Simulation summary

a photovoltaic cell's simulation (drift-diffusion, with HSE06's gap and AMSET on r²SCAN's bands) run on ordered AlSb0.5As0.5 in P-4m2 finished: power conversion efficiency under 405 nm laser illumination = 21.6 %, fill factor under 405 nm laser illumination = 81 %, short-circuit current per unit incident power under 405 nm laser illumination = 316 mA/W, open-circuit voltage under 405 nm laser illumination = 0.84 V
a photovoltaic cell's simulation (drift-diffusion, with HSE06's gap and AMSET on r²SCAN's bands) run on SrAg2O2 in I41/amd, light: 405, lifetime: 1, gap: HSE06, bands: semilocal finished: power conversion efficiency under 405 nm laser illumination = 3.6 %, open-circuit voltage under 405 nm laser illumination = 1.96 V, short-circuit current per unit incident power under 405 nm laser illumination = 39 mA/W, fill factor under 405 nm laser illumination = 47 %
a photovoltaic cell's simulation (drift-diffusion, with G0W0's gap and AMSET on r²SCAN's bands) run on RhPS in Pca21, light: 405, lifetime: 1, gap: G0W0, bands: semilocal finished: power conversion efficiency under 405 nm laser illumination = 47.2 %, open-circuit voltage under 405 nm laser illumination = 1.64 V, short-circuit current per unit incident power under 405 nm laser illumination = 327 mA/W, fill factor under 405 nm laser illumination = 88 %
a photovoltaic cell's simulation (drift-diffusion, with HSE06's gap and AMSET on r²SCAN's bands) run on SbI2Cl in Pnma, light: 405, lifetime: 1, gap: HSE06, bands: semilocal finished: power conversion efficiency under 405 nm laser illumination = 4.0 %, open-circuit voltage under 405 nm laser illumination = 2.24 V, short-circuit current per unit incident power under 405 nm laser illumination = 40 mA/W, fill factor under 405 nm laser illumination = 45 %